Simulation summary

HSE06 run on Mg5Se2Te3 (I-4m2) finished: effective mass of electrons = 0.20 m_0
BEEF-vdW run on NiK₄Sb₂S₈ (P-1, triclinic) (remark: doubtful) finished: effective mass of electrons = 1.73 m_0
PBEsol run on Zn3CdO2S2 (C2) finished: effective mass of electrons = 0.12 m_0
PBEsol run on Zn₈Te₇S (P3m1, trigonal) finished: effective mass of electrons = 0.11 m_0
r2SCAN run on GaCdSbS (R3m, rhombohedral) finished: effective mass of electrons = 0.09 m_0
PBEsol run on Al₅P₂Sb₃ (C2, monoclinic) (remark: doubtful) finished: effective mass of electrons = 0.32 m_0
PBEsol run on Cs₆B₂AsP₃ (P1, triclinic) (remark: doubtful: two programs disagree under PBEsol) finished: effective mass of electrons = 0.63 m_0
WC run on NaAg2TlCl6 (R3) finished: effective mass of electrons = 0.49 m_0
PBEsol run on PbCaSr₂Te₄ (P2/m, monoclinic) (remark: doubtful) finished: effective mass of electrons = 0.38 m_0
LDA run on AlGa₂Y₂BAs₆ (C2, monoclinic) finished: effective mass of electrons = 0.25 m_0
AM05 run on Zr3PbO8 (I-42m) finished: effective mass of electrons = 0.89 m_0
GAM run on ZnMg₃Cd₂S₆ (Cm, monoclinic) finished: effective mass of electrons = 0.23 m_0
HISS+SOC run on Cd₂Tl₃Cl₇ (I4/mmm, tetragonal) finished: effective mass of electrons = 0.44 m_0
r2SCAN run on CaS₃ (calcium trisulfide) (Aea2, orthorhombic) finished: effective mass of electrons = 0.74 m_0
r2SCAN run on Y3Se2SF3 (R32) finished: effective mass of electrons = 0.34 m_0
r2SCAN run on Cs2GaCl5 (I4mm) finished: effective mass of electrons = 0.70 m_0
PBEsol run on Mg4TeS3 (Cm) finished: effective mass of electrons = 0.25 m_0
PBEsol run on Hf₂CdCaO₆ (Imm2, orthorhombic) finished: effective mass of electrons = 0.45 m_0
r2SCAN run on HfLu₂MgO₆ (R-3, rhombohedral) finished: effective mass of electrons = 0.49 m_0
LDA run on SnCsTe₃ (P-1, triclinic) finished: effective mass of electrons = 0.42 m_0
PBEsol run on NaSc2BiO6 (R3) finished: effective mass of electrons = 0.66 m_0
TM run on MoY₂O₆ (I-42m, tetragonal) finished: effective mass of electrons = 2.66 m_0
SOGGA run on AlIrS (Pmn2₁, orthorhombic) finished: effective mass of electrons = 0.60 m_0
r²SCAN+D3(BJ)-ATM run on La₃NOSe₂ (C2/m, monoclinic) finished: effective mass of electrons = 0.84 m_0